First-principles data

Hf3Ir6Zn2Ga (Immm)
functional: MACE-MPA-0 (machine-learned potential)
bulk modulus: 233 GPa

tetragonal Al5P2AsN2 (I-4m2, no. 119), pressure: 6 GPa
functional: DFT (LDA)
lowest optical phonon at the zone centre (negative if imaginary): 63.19 cm⁻¹
mean electronic relative permittivity: 8.034
long-wavelength refractive index (mean over directions): 2.834
birefringence (extraordinary less ordinary index): 0.090